Simulation summary

When an O atom (bonded to 3 In; 3.77 Å from the defect) at an O vacancy (charge 0; the missing O was bonded to 3 In and 1 Zn; nearest metals Zn at 1.8 Å, In at 1.8 Å, In at 2.5 Å, In at 2.7 Å and Zn at 3.8 Å) in amorphous In-Zn oxide (In:Zn = 2:1) is calculated with HSE06 on r2SCAN geometries (remark: such values missed their lab check; a learned potential made the glass; the sign means little, as η is near 1), the quadrupole coupling C_Q of ¹⁷O is 4.65 MHz.

We ran DFT (r2SCAN) on an O atom (bonded to 5 Zn; to 4 Zn without the defect; 3.26 Å from the defect) at an O vacancy (charge 0; the missing O was bonded to 1 Ga and 3 Zn; nearest metals Zn at 1.5 Å, Zn at 1.6 Å, Zn at 1.6 Å, Ga at 2.6 Å and Zn at 3.2 Å) in amorphous Ga-Zn-O with Ga:Zn = 1:5 (remark: such values missed their lab check; a learned potential made the glass) and found that its quadrupole coupling C_Q of ¹⁷O is 1.62 MHz and its field-gradient asymmetry η is 0.80.

We ran LAK on r2SCAN geometries on an O atom (bonded to 1 Ga and 2 Zn; 2.90 Å from the defect) at an O vacancy holding one H (charge -1; as H on metal; the missing O was bonded to 2 Ga and 1 Zn; nearest metals Ga at 1.2 Å, Ga at 1.7 Å, Zn at 2.7 Å, Ga at 3.5 Å and Zn at 3.6 Å) in amorphous Ga-Zn-O with Ga:Zn = 1:1 (remark: such values missed their lab check; a learned potential made the glass; metals trap two of the electrons) and found that its quadrupole coupling C_Q of ¹⁷O is 4.44 MHz.

We ran DFT (r2SCAN) on an O atom (bonded to 1 In, 1 Ga and 1 Zn; 3.62 Å from the defect) at an O vacancy (charge 0; the missing O was bonded to 1 In, 1 Ga and 1 Zn; nearest metals Ga at 1.5 Å, In at 1.8 Å, Zn at 2.5 Å, Ga at 3.3 Å and Ga at 3.5 Å) in amorphous indium gallium zinc oxide with an atomic ratio of In:Ga:Zn = 1:4:1 (remark: such values missed their lab check; a learned potential made the glass) and found that its quadrupole coupling C_Q of ¹⁷O is -4.53 MHz and its field-gradient asymmetry η is 0.87.

When an O atom (bonded to 1 In, 1 Ga and 2 Zn; 3.03 Å from the defect) at interstitial H (charge -1; as a hydroxyl; nearest metals Zn at 2.3 Å, Zn at 2.4 Å, In at 2.5 Å, Zn at 2.7 Å and Ga at 2.8 Å) in amorphous In-Ga-Zn oxide (In:Ga:Zn = 5:1:3) is calculated with DFT (r2SCAN) (remark: such values missed their lab check; a learned potential made the glass; the structure isn't a minimum in HSE06; it may ionize in a larger cell; metals trap two of the electrons, and in HSE06 such forms are almost never as stable as charge +1; includes a lasting rearrangement of the glass), the quadrupole coupling C_Q of ¹⁷O is -2.40 MHz and the field-gradient asymmetry η is 0.58.

When an O atom (bonded to 2 In and 1 Zn; 2.81 Å from the defect) at an O vacancy with one H 3.5 Å away (charge -1; as H on metal; the missing O was bonded to 1 Ga and 3 Zn; the metals nearest to the vacant site are Zn at 1.5 Å, Ga at 1.7 Å, Zn at 2.0 Å, In at 3.3 Å and Ga at 3.5 Å) in amorphous indium gallium zinc oxide with an atomic ratio of In:Ga:Zn = 3:2:1 is calculated with HSE06 on r2SCAN geometries (remark: such values missed their lab check; a learned potential made the glass; metals trap two of the electrons, and in HSE06 such forms are almost never as stable as charge +1), the quadrupole coupling C_Q of ¹⁷O is 5.72 MHz.

When an O atom (bonded to 2 In and 1 Ga; 3.49 Å from the defect) at interstitial H (charge +1; as a hydroxyl; nearest metals In at 2.5 Å, In at 2.6 Å, In at 2.6 Å, In at 2.7 Å and Ga at 2.8 Å) in amorphous indium gallium zinc oxide with an atomic ratio of In:Ga:Zn = 4:1:1 is calculated with HSE06 on r2SCAN geometries (remark: such values missed their lab check; a learned potential made the glass; the sign means little, as η is near 1), the quadrupole coupling C_Q of ¹⁷O is 4.25 MHz.

We ran DFT (r2SCAN) on an O atom (bonded to 3 Ga; 3.79 Å from the defect) at interstitial H (charge -1; as a hydroxyl; nearest metals Ga at 2.3 Å, Zn at 2.4 Å, Ga at 2.6 Å, Ga at 3.1 Å and Zn at 3.2 Å) in amorphous Ga-Zn-O with Ga:Zn = 5:1 (remark: such values missed their lab check; a learned potential made the glass; metals trap two of the electrons) and found that its quadrupole coupling C_Q of ¹⁷O is 6.56 MHz and its field-gradient asymmetry η is 0.21.

When an O atom (bonded to 1 In and 2 Ga at 1.86 to 2.12 Å) in amorphous In-Ga-Zn oxide (In:Ga:Zn = 2:1:2) (defect-free, quenched sample 6) is calculated with LAK on r2SCAN geometries (remark: such values missed their lab check; a learned potential made the glass), the quadrupole coupling C_Q of ¹⁷O is 4.05 MHz.

We ran LAK on r2SCAN geometries on an O atom (bonded to 1 In and 2 Ga; 3.90 Å from the defect) at interstitial H (charge +1; as a hydroxyl; nearest metals Ga at 2.2 Å, Ga at 2.4 Å, Ga at 2.7 Å, Ga at 2.7 Å and Ga at 2.8 Å) in amorphous In-Ga-O with In:Ga = 1:2 (remark: such values missed their lab check; a learned potential made the glass; includes a lasting rearrangement of the glass) and found that its quadrupole coupling C_Q of ¹⁷O is 5.23 MHz.

When an O atom (bonded to 3 Ga; to 2 Ga and 1 Zn without the defect; 3.57 Å from the defect) at an O vacancy holding one H (charge +1; as H on metal; the missing O was bonded to 2 Ga and 1 Zn; nearest metals Ga at 1.7 Å, Zn at 3.0 Å, Ga at 3.0 Å, Ga at 3.2 Å and Ga at 3.5 Å) in amorphous Ga-Zn oxide (Ga:Zn = 2:1) is calculated with LAK on r2SCAN geometries (remark: such values missed their lab check; a learned potential made the glass; includes a lasting rearrangement of the glass), the quadrupole coupling C_Q of ¹⁷O is 4.93 MHz.

When an O atom (bonded to 2 In and 1 Zn; 3.77 Å from the defect) at an O vacancy with two H 4.3 Å away (charge 0; as two H on metals; the missing O was bonded to 4 In; the metals nearest to the vacant site are In at 2.2 Å, In at 2.7 Å, In at 2.7 Å, In at 2.9 Å and Zn at 3.0 Å) in amorphous In-Zn oxide (In:Zn = 1:2) is calculated with LAK on r2SCAN geometries (remark: such values missed their lab check; a learned potential made the glass; includes a lasting rearrangement of the glass), the quadrupole coupling C_Q of ¹⁷O is 3.68 MHz.

When an O atom (bonded to 4 In; 3.36 Å from the defect) at an O vacancy (charge +2; the missing O was bonded to 3 In; nearest metals In at 2.3 Å, In at 2.4 Å, In at 2.4 Å, In at 3.2 Å and In at 3.5 Å) in amorphous In-Zn-O with In:Zn = 5:1 is calculated with HSE06 on r2SCAN geometries (remark: such values missed their lab check; a learned potential made the glass), the quadrupole coupling C_Q of ¹⁷O is 1.92 MHz.

When an O atom (bonded to 3 Ga; 2.32 Å from the defect) at an O vacancy (charge +2; the missing O was bonded to 4 Ga; nearest metals Ga at 2.0 Å, Ga at 2.1 Å, Ga at 2.5 Å, Ga at 2.7 Å and Ga at 3.1 Å) in amorphous Ga2O3 is calculated with LAK on r2SCAN geometries (remark: such values missed their lab check; a learned potential made the glass), the quadrupole coupling C_Q of ¹⁷O is 3.52 MHz.

When an O atom (bonded to 1 In and 3 Zn; 3.18 Å from the defect) at an O vacancy holding one H (charge +1; as H on metal; the missing O was bonded to 2 In and 1 Zn; nearest metals Zn at 2.0 Å, In at 2.1 Å, In at 2.5 Å, Zn at 2.8 Å and Zn at 3.2 Å) in amorphous In-Zn-O with In:Zn = 1:5 is calculated with LAK on r2SCAN geometries (remark: such values missed their lab check; a learned potential made the glass), the quadrupole coupling C_Q of ¹⁷O is 2.55 MHz.

When an O atom (bonded to 4 In; 3.93 Å from the defect) at interstitial H (charge +1; as a hydroxyl; nearest metals In at 2.4 Å, In at 2.6 Å, In at 2.6 Å, In at 2.8 Å and In at 2.9 Å) in amorphous In-Ga-O with In:Ga = 3:1 is calculated with LAK on r2SCAN geometries (remark: such values missed their lab check; a learned potential made the glass), the quadrupole coupling C_Q of ¹⁷O is -2.58 MHz.